Relaxed structures from a DFT study of interstitial O near the interface of SiO2 on 4H-SiC(11-20)

They can include metastable forms and reference structures, such as a clean host or a free molecule. Learned potentials proposed many of the starting structures, and made any amorphous part.

A periodic cell (C80H4O58Si106, charge +2), relaxed in r2SCAN:
248
Lattice="10.6618 0 0 0 10.0772 0 0.455 0.5969 26.1351" pbc="T T T"
C 8.154 2.129 0.512
C 2.842 2.077 0.608
C 4.567 7.106 0.631
C 6.527 9.527 0.58
Si 2.884 0.209 0.699
Si 8.232 0.235 0.685
Si 1.047 2.626 0.744
Si 4.604 5.196 0.71
C 10.091 7.27 0.724
Si 6.38 7.642 0.665
Si 6.37 2.739 0.764
C 0.971 4.535 0.758
C 6.374 4.618 0.808
Si 9.967 5.342 0.799
Si 1.169 7.764 0.915
O 1.21 9.556 1.004
Si 9.057 2.74 2.142
Si 5.534 0.174 2.168
C 0.176 2.051 2.248
Si 3.738 2.695 2.21
C 3.717 4.584 2.233
C 7.302 7.126 2.218
C 3.743 9.635 2.202
C 9.099 9.676 2.219
Si 0.18 0.203 2.345
C 5.505 2.06 2.251
C 9.071 4.637 2.27
Si 1.942 5.186 2.28
Si 7.283 5.237 2.314
C 1.998 7.094 2.343
Si 3.764 7.732 2.255
Si 9.062 7.796 2.26
C 2.84 2.082 3.747
C 8.178 2.109 3.715
C 6.415 9.634 3.722
Si 2.863 0.194 3.785
Si 8.181 0.221 3.778
Si 1.064 2.707 3.81
Si 6.392 2.703 3.793
C 1.057 4.59 3.807
C 6.387 4.592 3.811
Si 4.615 5.218 3.794
Si 9.946 5.229 3.823
C 4.644 7.119 3.768
C 9.952 7.135 3.775
Si 6.416 7.75 3.78
C 1.083 9.628 3.804
Si 1.07 7.738 3.855
Si 5.514 0.19 5.304
C 0.169 2.084 5.324
C 5.506 2.081 5.315
Si 3.729 2.706 5.316
Si 9.056 2.717 5.309
C 3.726 4.595 5.318
C 9.055 4.602 5.333
C 1.961 7.116 5.35
C 7.287 7.125 5.311
Si 3.739 7.743 5.326
Si 9.056 7.755 5.334
C 3.739 9.631 5.301
C 9.057 9.646 5.304
Si 0.173 0.195 5.354
Si 1.952 5.22 5.355
Si 7.277 5.228 5.351
C 2.832 2.083 6.838
C 8.164 2.088 6.838
C 4.619 7.12 6.845
C 6.391 9.636 6.837
Si 2.839 0.19 6.86
Si 8.164 0.195 6.861
Si 1.056 2.71 6.882
Si 6.387 2.708 6.872
C 1.057 4.596 6.873
C 6.388 4.596 6.87
Si 4.614 5.226 6.873
Si 9.944 5.23 6.88
C 9.948 7.127 6.855
Si 1.062 7.747 6.889
Si 6.393 7.748 6.861
C 1.061 9.636 6.866
Si 0.161 0.194 8.415
C 0.159 2.087 8.409
C 5.492 2.084 8.397
Si 3.715 2.707 8.395
Si 9.046 2.712 8.403
C 3.721 4.595 8.396
C 9.052 4.599 8.399
Si 1.947 5.227 8.423
Si 7.277 5.229 8.415
C 1.949 7.123 8.406
C 7.281 7.124 8.386
Si 3.725 7.745 8.393
Si 9.054 7.751 8.405
C 3.719 9.633 8.385
C 9.047 9.639 8.387
Si 5.493 10.267 8.395
C 2.816 2.079 9.911
C 8.148 2.086 9.93
C 6.386 4.597 9.943
Si 4.611 5.225 9.944
Si 9.943 5.23 9.943
C 4.617 7.118 9.907
C 9.948 7.125 9.93
Si 6.391 7.749 9.93
Si 1.057 7.751 9.949
C 1.041 9.642 9.943
C 6.374 9.638 9.926
Si 2.818 10.264 9.935
Si 8.15 10.269 9.936
Si 1.042 2.711 9.968
Si 6.373 2.708 9.955
C 1.055 4.597 9.951
Si 3.725 7.734 11.442
C 5.469 2.088 11.491
C 10.797 2.102 11.52
Si 3.693 2.701 11.452
Si 9.027 2.713 11.48
C 3.718 4.583 11.47
C 9.056 4.6 11.468
Si 1.951 5.231 11.496
Si 7.279 5.228 11.484
C 1.95 7.125 11.47
C 7.301 7.125 11.451
Si 9.071 7.756 11.477
C 3.701 9.624 11.466
C 9.03 9.643 11.465
Si 5.465 10.273 11.471
Si 10.804 10.28 11.493
C 2.755 2.056 12.924
C 4.666 7.057 12.907
C 8.105 2.068 13.007
C 6.396 4.591 13.034
Si 4.615 5.18 13.021
Si 9.966 5.252 12.992
C 9.968 7.134 13.018
Si 1.086 7.765 13.025
Si 6.4 7.76 12.964
C 1.016 9.641 13.023
C 6.324 9.651 13
Si 8.102 10.248 13.003
Si 2.781 10.255 13.004
Si 1.038 2.747 13.08
Si 6.351 2.71 13.057
C 1.097 4.643 13.062
Si 3.862 7.701 14.401
Si 3.582 2.614 14.454
Si 8.991 2.751 14.461
C 9.048 4.63 14.499
Si 7.296 5.318 14.52
C 2.083 7.227 14.539
C 7.274 7.178 14.509
Si 9.033 7.723 14.548
C 3.734 9.543 14.492
C 9.002 9.578 14.482
Si 10.71 10.241 14.528
C 5.372 2.062 14.583
C 10.737 2.058 14.603
C 3.735 4.519 14.599
Si 2.004 5.346 14.616
Si 5.461 10.245 14.595
H 8.508 9.958 15.385
H 2.877 2.098 15.642
O 4.755 7.272 15.735
O 0.973 5.075 15.845
O 3.072 9.495 15.82
O 6.207 9.48 15.847
O 5.474 2.717 15.899
O 6.434 5.031 15.882
Si 10.027 5.331 15.939
O 9.708 6.942 15.875
O 0.571 9.492 15.881
O 0.354 2.445 16.014
O 8.464 2.354 15.982
Si 4.985 4.309 16.004
Si 6.287 7.832 15.96
Si 1.791 8.43 15.962
Si 9.698 2.817 16.96
O 9.617 4.436 17.245
O 1.641 7.62 17.344
O 4.31 4.631 17.432
O 6.896 7.482 17.424
O 9.692 2.066 18.363
Si 1.661 7.762 18.939
Si 7.059 8.133 18.894
Si 4.479 4.257 18.981
O 8.511 8.86 19.005
O 5.759 9.086 19.117
O 4.005 2.75 19.254
O 3.239 7.964 19.273
O 6.043 4.335 19.365
O 0.558 8.882 19.369
O 3.542 10.382 19.633
O 1.296 6.428 19.797
Si 4.319 9.01 19.841
Si 9.269 2.086 19.912
O 3.627 5.224 19.94
Si 9.76 9.182 19.993
O 7.711 2.432 20.115
O 7.013 7.068 20.105
Si 3.237 1.739 20.215
O 1.661 2.072 20.231
O 9.629 0.63 20.486
Si 6.825 3.673 20.611
O 10.075 3.171 20.8
Si 2.349 5.699 20.793
Si 0.92 3.001 21.317
O 7.652 4.865 21.315
O 9.635 8.35 21.389
O 4.556 8.654 21.412
O 1.612 4.445 21.491
Si 6.965 6.305 21.513
O 5.782 3.212 21.741
O 3.663 1.769 21.785
O 2.864 6.676 22.003
O 5.451 6.26 22.106
Si 4.292 7.364 22.344
Si 4.954 2.189 22.63
O 7.79 7.049 22.686
Si 8.785 8.285 22.735
O 1 2.281 22.794
O 5.857 0.901 22.972
O 8.026 9.629 23.168
O 1.695 9.705 23.375
Si 7.157 0.701 23.886
O 8.072 2.04 23.939
O 4.331 7.913 23.888
O 4.53 2.857 24.038
O 9.827 7.948 23.964
O 10.086 3.78 24.115
Si 0.891 3.116 24.161
C 1.061 9.424 24.254
O 2.241 4.018 24.366
O 7.643 4.588 24.435
Si 8.665 3.312 24.744
Si 3.667 3.654 25.114
Si 10.123 8.733 25.311
Si 3.997 8.399 25.368
O 6.509 10.452 25.367
O 4.342 5.08 25.538
Si 7.807 5.812 25.507
O 7.509 7.449 25.478
O 3.795 10.045 25.518
O 9.47 10.178 25.534
O 0.852 2.345 25.61
H 6.062 2.898 25.727
O 9.42 5.707 25.696
O 2.417 7.96 25.682
H 1.942 5.526 26.014

A periodic cell (C80H4O58Si106, charge +1, net moment 1 μB), relaxed in r2SCAN:
248
Lattice="10.6618 0 0 0 10.0772 0 0.455 0.5969 26.1351" pbc="T T T"
C 8.138 2.113 0.518
C 2.829 2.063 0.612
C 4.557 7.093 0.643
C 6.511 9.512 0.586
Si 2.865 0.189 0.702
Si 8.226 0.208 0.678
Si 1.034 2.624 0.748
Si 4.594 5.189 0.713
C 10.073 7.27 0.714
Si 6.366 7.623 0.653
Si 6.36 2.725 0.767
C 0.954 4.529 0.759
C 6.358 4.598 0.814
Si 9.952 5.363 0.789
Si 1.145 7.74 0.876
O 1.208 9.554 1.011
Si 9.046 2.731 2.134
Si 5.521 0.157 2.162
Si 3.726 2.683 2.207
C 3.702 4.572 2.236
C 7.293 7.112 2.213
Si 3.747 7.719 2.249
Si 9.064 7.779 2.228
C 3.731 9.625 2.212
C 9.091 9.664 2.225
Si 0.174 0.187 2.333
C 0.165 2.04 2.252
C 5.492 2.046 2.256
C 9.061 4.625 2.27
Si 1.928 5.186 2.272
Si 7.275 5.225 2.307
C 1.983 7.092 2.337
C 8.168 2.096 3.717
C 6.406 9.622 3.723
Si 2.852 0.181 3.782
Si 8.174 0.206 3.769
C 2.828 2.07 3.751
Si 1.052 2.697 3.804
Si 6.382 2.691 3.788
C 1.046 4.58 3.807
C 6.376 4.58 3.811
Si 4.604 5.207 3.788
Si 9.934 5.222 3.814
C 4.633 7.108 3.77
C 9.939 7.125 3.774
Si 1.058 7.726 3.841
Si 6.408 7.736 3.767
C 1.072 9.618 3.807
Si 0.163 0.183 5.346
Si 5.505 0.177 5.296
C 0.159 2.074 5.325
C 5.496 2.068 5.316
Si 3.719 2.695 5.31
Si 9.045 2.706 5.302
C 3.715 4.583 5.319
C 9.045 4.591 5.333
Si 1.941 5.21 5.347
Si 7.267 5.216 5.344
C 1.95 7.106 5.348
C 7.277 7.113 5.309
Si 3.729 7.731 5.318
Si 9.049 7.743 5.323
C 3.729 9.62 5.304
C 9.048 9.635 5.306
C 2.823 2.072 6.839
C 8.154 2.077 6.839
C 4.61 7.109 6.845
C 6.381 9.624 6.837
Si 2.83 0.178 6.855
Si 8.155 0.183 6.854
Si 1.046 2.698 6.876
Si 6.377 2.696 6.866
C 1.048 4.585 6.873
C 6.379 4.585 6.869
Si 4.605 5.215 6.866
Si 9.934 5.219 6.873
C 9.938 7.116 6.854
Si 1.053 7.735 6.881
Si 6.385 7.736 6.853
C 1.052 9.625 6.866
C 0.15 2.075 8.409
C 5.483 2.072 8.397
Si 3.706 2.695 8.389
Si 9.037 2.7 8.397
C 3.712 4.583 8.395
C 9.044 4.588 8.398
Si 1.938 5.216 8.416
Si 7.268 5.218 8.408
C 1.941 7.112 8.405
C 7.272 7.113 8.384
Si 3.717 7.734 8.387
Si 9.046 7.739 8.399
C 3.71 9.622 8.386
C 9.039 9.628 8.387
Si 0.153 10.259 8.409
Si 5.486 10.255 8.389
C 2.808 2.067 9.91
C 8.14 2.075 9.93
C 1.048 4.586 9.95
C 6.379 4.585 9.941
Si 4.603 5.213 9.939
Si 9.935 5.219 9.937
C 4.61 7.107 9.906
C 9.94 7.114 9.928
Si 1.05 7.739 9.944
Si 6.384 7.737 9.925
C 1.033 9.631 9.943
C 6.366 9.627 9.925
Si 2.811 10.252 9.931
Si 8.143 10.257 9.931
Si 1.034 2.7 9.964
Si 6.364 2.697 9.95
Si 3.685 2.69 11.448
C 7.294 7.114 11.449
Si 3.718 7.723 11.439
C 5.462 2.076 11.489
C 10.79 2.09 11.52
Si 9.019 2.701 11.476
C 3.711 4.572 11.469
C 9.049 4.589 11.466
Si 1.944 5.219 11.492
Si 7.272 5.217 11.479
C 1.943 7.113 11.469
Si 9.064 7.745 11.472
C 3.694 9.612 11.464
C 9.023 9.631 11.464
Si 5.458 10.261 11.467
Si 10.797 10.268 11.489
C 2.748 2.045 12.923
C 4.66 7.046 12.906
C 8.098 2.057 13.005
C 6.39 4.58 13.03
Si 4.609 5.168 13.018
Si 9.96 5.24 12.988
C 9.963 7.123 13.015
Si 6.394 7.748 12.961
Si 1.081 7.753 13.024
C 1.009 9.629 13.021
C 6.317 9.639 12.997
Si 2.775 10.243 13.002
Si 8.095 10.237 13
Si 1.031 2.735 13.078
Si 6.344 2.698 13.053
C 1.091 4.631 13.061
Si 3.858 7.69 14.402
Si 3.576 2.603 14.451
Si 8.984 2.74 14.459
C 9.043 4.619 14.495
Si 7.291 5.307 14.516
C 2.078 7.216 14.541
C 7.268 7.167 14.506
Si 9.028 7.71 14.545
C 3.728 9.532 14.49
C 8.996 9.566 14.48
Si 10.705 10.229 14.525
C 10.73 2.047 14.602
C 5.365 2.051 14.579
C 3.73 4.508 14.597
Si 1.998 5.335 14.614
Si 5.455 10.233 14.59
H 8.504 9.946 15.383
H 2.873 2.088 15.641
O 4.754 7.265 15.735
O 0.967 5.061 15.842
O 3.067 9.485 15.818
O 6.203 9.472 15.842
O 5.469 2.704 15.895
O 6.431 5.017 15.877
Si 10.021 5.317 15.937
O 9.704 6.929 15.87
O 0.567 9.481 15.878
O 8.456 2.343 15.978
O 0.345 2.432 16.014
Si 4.982 4.296 16.005
Si 6.288 7.824 15.963
Si 1.786 8.418 15.968
Si 9.688 2.801 16.963
O 9.609 4.422 17.24
O 4.314 4.623 17.43
O 6.91 7.477 17.417
O 1.636 7.615 17.35
O 9.677 2.049 18.362
Si 7.071 8.107 18.903
Si 4.481 4.254 18.985
Si 1.663 7.761 18.951
O 8.521 8.83 19.024
O 5.772 9.059 19.121
O 3.946 2.772 19.26
O 3.237 7.984 19.268
O 6.049 4.284 19.352
O 0.553 8.869 19.379
O 3.603 10.393 19.63
O 1.312 6.418 19.797
Si 9.271 2.068 19.921
O 3.663 5.265 19.924
Si 4.335 9.001 19.857
Si 9.761 9.157 20.031
O 7.714 2.408 20.128
O 7.013 7.018 20.085
Si 3.232 1.727 20.23
O 1.647 2.01 20.239
O 9.629 0.615 20.489
Si 6.823 3.649 20.62
O 10.087 3.165 20.782
Si 2.373 5.692 20.791
Si 0.928 2.976 21.312
O 7.651 4.843 21.312
O 1.655 4.407 21.443
O 9.641 8.331 21.418
O 4.566 8.633 21.419
Si 6.97 6.288 21.517
O 5.773 3.195 21.741
O 3.659 1.771 21.792
O 2.876 6.655 22.009
O 5.452 6.239 22.095
Si 4.301 7.349 22.363
Si 4.952 2.173 22.645
O 7.791 7.036 22.673
O 0.999 2.284 22.79
Si 8.806 8.261 22.787
O 5.855 0.889 22.98
O 8.014 9.611 23.158
O 1.947 9.596 23.487
Si 7.163 0.679 23.892
O 8.058 2.033 23.933
O 4.38 7.873 23.905
O 4.528 2.852 24.044
O 9.778 7.895 24.031
C 0.9 9.659 23.977
O 10.073 3.761 24.113
Si 0.877 3.094 24.168
O 2.23 3.998 24.369
O 7.624 4.568 24.435
Si 8.652 3.297 24.749
Si 3.655 3.641 25.121
Si 10.31 8.847 25.212
Si 3.978 8.377 25.367
O 6.506 10.45 25.372
O 4.33 5.066 25.544
Si 7.787 5.797 25.505
O 7.435 7.409 25.46
O 3.809 10.022 25.543
O 9.448 10.184 25.546
O 0.835 2.342 25.623
H 6.045 2.879 25.737
O 9.392 5.672 25.709
O 2.441 7.888 25.7
H 1.929 5.518 26.018

A periodic cell (C80H4O58Si106, charge +1, net moment 1 μB), relaxed in r2SCAN:
248
Lattice="10.6618 0 0 0 10.0772 0 0.455 0.5969 26.1351" pbc="T T T"
Si 2.76 0.184 0.469
C 8.131 2.122 0.511
C 2.806 2.082 0.585
C 6.509 9.514 0.578
Si 8.206 0.227 0.701
Si 4.598 5.165 0.733
C 4.579 7.045 0.677
C 10.092 7.292 0.706
Si 6.37 7.622 0.656
Si 1.023 2.653 0.764
Si 6.353 2.723 0.76
C 0.952 4.552 0.771
C 6.365 4.594 0.812
Si 9.948 5.375 0.777
Si 1.164 7.724 0.961
O 1.126 9.475 1.132
Si 5.467 0.151 2.13
Si 9.039 2.734 2.132
C 3.666 9.634 2.13
C 5.476 2.041 2.242
Si 3.706 2.662 2.191
C 3.697 4.551 2.243
C 7.296 7.114 2.213
Si 3.744 7.733 2.25
Si 9.058 7.791 2.237
C 9.069 9.67 2.24
C 0.155 2.037 2.258
C 9.061 4.635 2.26
Si 1.931 5.174 2.295
Si 7.271 5.227 2.308
Si 0.153 0.177 2.374
C 1.994 7.062 2.387
Si 2.836 0.171 3.744
C 2.815 2.062 3.743
C 8.154 2.099 3.713
C 6.374 9.623 3.707
Si 8.144 0.207 3.771
Si 1.043 2.688 3.811
Si 6.365 2.687 3.779
C 1.037 4.571 3.817
C 6.369 4.579 3.808
Si 4.596 5.204 3.787
Si 9.93 5.22 3.814
C 4.627 7.108 3.771
C 9.935 7.124 3.775
Si 6.397 7.739 3.767
C 1.054 9.615 3.841
Si 1.053 7.725 3.868
Si 5.486 0.173 5.287
C 0.146 2.07 5.331
C 5.485 2.066 5.311
Si 3.707 2.688 5.302
Si 9.033 2.704 5.301
C 3.708 4.579 5.319
C 9.036 4.59 5.33
Si 7.258 5.215 5.341
C 7.268 7.112 5.307
Si 3.722 7.73 5.319
Si 9.037 7.743 5.324
C 3.713 9.617 5.287
C 9.028 9.635 5.307
Si 0.149 0.18 5.363
Si 1.934 5.205 5.354
C 1.944 7.1 5.365
Si 2.818 0.174 6.846
C 2.813 2.068 6.835
C 8.143 2.074 6.838
C 4.602 7.106 6.846
C 6.368 9.623 6.832
Si 8.141 0.181 6.855
Si 1.036 2.695 6.878
Si 6.366 2.693 6.861
C 1.039 4.581 6.878
C 6.37 4.582 6.867
Si 4.596 5.212 6.865
Si 9.926 5.217 6.872
C 9.93 7.114 6.854
Si 1.045 7.733 6.891
Si 6.375 7.735 6.852
C 1.04 9.621 6.877
C 5.475 2.07 8.395
C 10.803 2.072 8.412
Si 3.697 2.691 8.386
Si 9.028 2.697 8.395
C 3.705 4.58 8.395
C 9.036 4.585 8.397
Si 1.931 5.213 8.419
Si 7.26 5.215 8.406
C 1.934 7.108 8.411
C 7.264 7.11 8.384
Si 3.71 7.731 8.388
Si 9.038 7.737 8.399
C 3.7 9.619 8.38
C 9.028 9.626 8.388
Si 5.475 10.252 8.386
Si 10.805 10.256 8.416
C 2.801 2.064 9.909
C 8.133 2.072 9.928
Si 6.357 2.693 9.947
C 6.372 4.582 9.94
Si 4.597 5.21 9.938
Si 9.929 5.215 9.936
C 4.603 7.103 9.907
C 9.934 7.111 9.928
Si 1.044 7.736 9.948
Si 6.378 7.734 9.925
C 1.026 9.627 9.947
C 6.358 9.623 9.923
Si 2.804 10.249 9.928
Si 8.135 10.254 9.931
Si 1.027 2.696 9.964
C 1.041 4.583 9.952
Si 3.679 2.686 11.447
C 7.289 7.11 11.449
Si 3.713 7.719 11.44
C 5.455 2.072 11.487
C 10.784 2.086 11.521
Si 9.014 2.698 11.473
C 3.706 4.568 11.469
C 9.044 4.585 11.465
Si 1.939 5.216 11.493
Si 7.267 5.213 11.477
C 1.938 7.109 11.472
Si 9.059 7.741 11.472
C 3.688 9.608 11.463
C 9.017 9.628 11.464
Si 5.453 10.258 11.466
Si 10.792 10.264 11.492
C 2.744 2.041 12.923
C 4.656 7.041 12.908
C 8.093 2.053 13
Si 6.339 2.694 13.049
C 6.386 4.576 13.03
Si 4.605 5.164 13.017
Si 9.957 5.237 12.986
C 9.959 7.12 13.015
Si 1.078 7.749 13.025
Si 6.391 7.744 12.963
C 1.006 9.625 13.024
C 6.313 9.635 12.997
Si 2.772 10.239 13.001
Si 8.092 10.233 13
Si 1.027 2.731 13.077
C 1.088 4.628 13.062
Si 8.979 2.737 14.45
Si 3.859 7.685 14.405
Si 3.573 2.598 14.451
C 9.041 4.616 14.492
Si 7.29 5.304 14.513
C 2.078 7.211 14.542
C 7.266 7.164 14.51
Si 9.025 7.707 14.545
C 3.727 9.527 14.489
C 8.993 9.563 14.481
Si 10.702 10.223 14.528
C 5.362 2.045 14.576
C 10.724 2.041 14.599
C 3.729 4.503 14.599
Si 1.996 5.331 14.616
Si 5.454 10.227 14.591
H 8.499 9.942 15.384
H 2.871 2.084 15.642
O 4.755 7.262 15.741
O 0.964 5.058 15.844
O 3.064 9.486 15.815
O 6.201 9.468 15.846
O 5.473 2.698 15.891
O 6.433 5.013 15.877
Si 10.018 5.314 15.934
O 9.702 6.925 15.871
O 0.564 9.472 15.882
O 8.443 2.341 15.966
O 0.334 2.43 16.011
Si 4.986 4.289 16.001
Si 6.289 7.82 15.973
Si 1.788 8.415 15.967
Si 9.672 2.8 16.951
O 9.6 4.419 17.236
O 4.331 4.608 17.433
O 6.915 7.479 17.433
O 1.664 7.609 17.352
O 9.644 2.038 18.343
Si 1.704 7.779 18.949
Si 7.123 8.117 18.913
Si 4.519 4.258 18.988
O 8.569 8.862 18.983
O 5.819 9.055 19.161
O 3.995 2.778 19.288
O 3.281 7.997 19.263
O 6.086 4.314 19.359
O 0.604 8.907 19.354
O 3.649 10.4 19.653
O 1.347 6.452 19.817
Si 9.272 2.082 19.908
O 3.695 5.277 19.91
Si 4.374 9.004 19.878
Si 9.806 9.19 19.993
O 7.133 7.057 20.127
Si 3.267 1.733 20.247
O 1.679 2.007 20.242
O 7.719 2.413 20.156
O 9.658 0.638 20.481
Si 6.845 3.673 20.635
O 10.112 3.194 20.724
Si 2.409 5.694 20.784
Si 0.938 2.986 21.288
O 7.709 4.843 21.324
O 1.679 4.409 21.422
O 9.694 8.354 21.373
O 4.58 8.631 21.445
Si 7.093 6.312 21.553
O 5.773 3.242 21.747
O 3.681 1.772 21.814
O 2.948 6.615 22.015
O 5.573 6.284 22.127
Si 4.36 7.326 22.373
Si 4.976 2.199 22.654
O 7.972 7.013 22.713
O 0.956 2.311 22.776
Si 8.918 8.305 22.772
O 5.905 0.926 22.967
O 8.049 9.608 23.138
Si 7.216 0.698 23.872
O 8.116 2.05 23.89
O 4.374 7.806 23.926
O 4.536 2.874 24.049
O 10.013 8.099 23.962
Si 0.857 3.156 24.141
O 10.058 3.833 24.07
O 2.226 4.023 24.343
O 7.611 4.578 24.432
O 1.065 9.893 24.641
Si 8.659 3.321 24.73
C 1.922 0.654 24.929
Si 3.642 3.659 25.115
Si 10.338 8.917 25.281
Si 4.043 8.31 25.403
O 6.589 10.489 25.354
O 4.325 5.079 25.547
Si 7.781 5.806 25.501
O 7.454 7.426 25.452
O 4.078 9.938 25.532
O 0.728 2.459 25.634
O 9.432 10.214 25.552
H 6.044 2.888 25.724
O 9.394 5.708 25.685
O 2.463 7.955 25.753
H 1.944 5.529 26.034

A periodic cell (C80H4O58Si106, charge +1, net moment 1 μB), relaxed in r2SCAN:
248
Lattice="10.6618 0 0 0 10.0772 0 0.455 0.5969 26.1351" pbc="T T T"
C 8.137 2.113 0.518
C 2.82 2.052 0.613
C 6.524 9.507 0.579
Si 2.861 0.178 0.69
Si 8.236 0.215 0.665
Si 4.599 5.171 0.721
C 4.579 7.072 0.661
C 10.102 7.285 0.691
Si 6.378 7.618 0.66
Si 1.028 2.638 0.766
Si 6.363 2.719 0.771
C 0.97 4.54 0.772
C 6.367 4.591 0.817
Si 9.966 5.362 0.781
Si 1.177 7.728 0.913
O 1.217 9.537 1.018
Si 9.052 2.73 2.133
Si 5.527 0.153 2.16
Si 3.726 2.673 2.209
C 3.71 4.562 2.245
C 7.31 7.111 2.214
Si 9.078 7.785 2.223
C 3.736 9.622 2.21
C 9.099 9.666 2.215
Si 0.183 0.189 2.336
C 0.171 2.043 2.272
C 5.494 2.041 2.259
C 9.073 4.63 2.265
Si 1.94 5.182 2.286
Si 7.284 5.223 2.308
Si 3.762 7.716 2.259
C 2 7.084 2.368
C 8.173 2.097 3.717
C 6.414 9.62 3.722
Si 2.86 0.178 3.783
Si 8.181 0.206 3.764
C 2.833 2.066 3.756
Si 1.058 2.694 3.816
Si 6.387 2.688 3.789
C 1.054 4.578 3.816
C 6.386 4.578 3.813
Si 4.614 5.203 3.793
Si 9.943 5.221 3.814
C 4.647 7.104 3.776
C 9.95 7.125 3.769
Si 6.421 7.734 3.77
C 1.079 9.617 3.811
Si 1.068 7.727 3.856
Si 0.17 0.183 5.35
Si 5.513 0.175 5.297
C 0.164 2.073 5.334
C 5.503 2.067 5.318
Si 3.725 2.692 5.313
Si 9.051 2.705 5.303
C 3.723 4.581 5.324
C 9.053 4.591 5.333
Si 7.275 5.215 5.346
C 7.287 7.112 5.311
Si 3.739 7.729 5.324
Si 9.056 7.743 5.322
C 3.737 9.617 5.306
C 9.054 9.635 5.303
Si 1.949 5.209 5.354
C 1.959 7.105 5.359
C 2.829 2.071 6.841
C 8.16 2.076 6.839
C 4.618 7.108 6.85
C 6.388 9.623 6.837
Si 2.837 0.177 6.857
Si 8.162 0.182 6.853
Si 1.051 2.697 6.881
Si 6.383 2.696 6.867
C 1.055 4.584 6.877
C 6.386 4.584 6.871
Si 4.612 5.214 6.87
Si 9.941 5.219 6.874
C 9.946 7.116 6.853
Si 1.061 7.735 6.887
Si 6.393 7.736 6.855
C 1.058 9.624 6.868
C 0.155 2.075 8.412
C 5.489 2.072 8.398
Si 3.711 2.695 8.391
Si 9.042 2.7 8.397
C 3.718 4.583 8.398
C 9.05 4.588 8.398
Si 1.944 5.216 8.42
Si 7.274 5.217 8.41
C 1.948 7.112 8.41
C 7.279 7.112 8.386
Si 3.724 7.733 8.39
Si 9.052 7.739 8.399
C 3.716 9.621 8.387
C 9.044 9.628 8.387
Si 0.159 10.259 8.411
Si 5.491 10.255 8.39
C 2.812 2.067 9.911
C 8.145 2.075 9.928
C 6.384 4.585 9.942
Si 4.609 5.213 9.941
Si 9.94 5.219 9.938
C 4.615 7.107 9.909
C 9.946 7.114 9.929
Si 1.055 7.739 9.948
Si 6.39 7.737 9.926
C 1.038 9.631 9.944
C 6.371 9.627 9.925
Si 2.816 10.252 9.932
Si 8.148 10.257 9.93
Si 1.038 2.7 9.965
Si 6.369 2.697 9.951
C 1.053 4.586 9.952
Si 3.689 2.69 11.449
Si 3.723 7.723 11.441
C 5.465 2.077 11.489
C 10.793 2.091 11.52
Si 9.023 2.702 11.474
C 3.715 4.572 11.47
C 9.053 4.589 11.466
Si 1.949 5.22 11.494
Si 7.276 5.217 11.48
C 1.948 7.114 11.472
C 7.298 7.114 11.45
Si 9.069 7.745 11.473
C 3.698 9.613 11.465
C 9.027 9.632 11.463
Si 5.462 10.262 11.467
Si 10.802 10.269 11.489
C 2.752 2.046 12.922
C 4.663 7.047 12.908
C 8.1 2.058 13
C 6.393 4.582 13.031
Si 4.612 5.17 13.018
Si 9.963 5.241 12.988
C 9.966 7.124 13.016
Si 6.397 7.749 12.963
Si 1.084 7.754 13.025
C 1.013 9.63 13.02
C 6.32 9.641 12.997
Si 2.778 10.244 13.002
Si 8.098 10.237 12.999
Si 1.035 2.736 13.076
Si 6.347 2.7 13.053
C 1.094 4.633 13.062
Si 3.86 7.692 14.402
Si 3.579 2.605 14.451
Si 8.986 2.742 14.45
C 9.045 4.62 14.494
Si 7.293 5.308 14.517
C 2.08 7.218 14.543
C 7.271 7.168 14.509
Si 9.03 7.71 14.546
C 3.73 9.533 14.491
C 8.999 9.566 14.479
Si 10.707 10.231 14.522
C 10.731 2.048 14.595
C 5.368 2.053 14.579
C 3.732 4.51 14.596
Si 2.001 5.337 14.616
Si 5.458 10.235 14.591
H 8.507 9.947 15.382
H 2.875 2.09 15.64
O 4.755 7.267 15.735
O 0.97 5.062 15.843
O 3.07 9.487 15.819
O 6.205 9.474 15.842
O 5.469 2.706 15.896
O 6.432 5.019 15.878
Si 10.023 5.315 15.938
O 9.705 6.927 15.872
O 0.57 9.486 15.875
O 8.452 2.342 15.965
O 0.344 2.433 16.006
Si 4.982 4.299 16.005
Si 6.288 7.827 15.964
Si 1.788 8.423 15.969
Si 9.683 2.795 16.952
O 9.609 4.415 17.238
O 4.304 4.631 17.423
O 6.901 7.484 17.422
O 1.63 7.625 17.354
O 9.661 2.023 18.338
Si 7.051 8.123 18.906
Si 4.459 4.269 18.981
Si 1.641 7.783 18.954
O 8.495 8.858 19.025
O 5.747 9.069 19.119
O 3.937 2.782 19.252
O 3.213 8.01 19.281
O 6.024 4.313 19.357
O 0.528 8.893 19.369
O 3.59 10.414 19.67
O 1.285 6.444 19.801
Si 9.248 2.079 19.894
O 3.627 5.276 19.912
Si 4.318 9.017 19.871
Si 9.739 9.181 20.028
O 7.69 2.422 20.087
O 6.997 7.035 20.089
Si 3.209 1.758 20.238
O 1.625 2.046 20.222
O 9.609 0.638 20.494
Si 6.809 3.658 20.607
O 10.057 3.205 20.72
Si 2.345 5.708 20.788
Si 0.884 3.007 21.287
O 7.641 4.849 21.303
O 1.619 4.431 21.443
O 9.618 8.347 21.41
O 4.562 8.632 21.428
Si 6.954 6.29 21.512
O 5.777 3.185 21.735
O 3.624 1.834 21.801
O 2.86 6.663 22.008
O 5.437 6.232 22.091
Si 4.289 7.344 22.363
Si 4.934 2.188 22.646
O 7.772 7.041 22.671
O 0.902 2.296 22.75
Si 8.777 8.274 22.774
O 5.817 0.886 22.98
O 7.986 9.625 23.139
Si 7.131 0.685 23.883
O 8.029 2.036 23.933
O 4.359 7.861 23.91
O 9.744 7.931 24.023
O 4.56 2.877 24.053
O 10.059 3.752 24.103
C 1.772 10.359 24.102
Si 0.854 3.042 24.176
O 1.014 9.396 24.349
O 2.22 3.934 24.363
O 7.621 4.573 24.435
Si 8.643 3.296 24.742
Si 3.646 3.623 25.124
Si 10.278 8.831 25.218
Si 4.005 8.337 25.392
O 6.503 10.438 25.37
Si 7.792 5.795 25.506
O 7.443 7.408 25.464
O 9.474 10.201 25.521
O 4.311 5.056 25.56
O 3.849 9.976 25.569
O 0.736 2.41 25.688
H 6.047 2.875 25.741
O 9.402 5.683 25.703
O 2.476 7.848 25.752
H 1.952 5.515 26.029
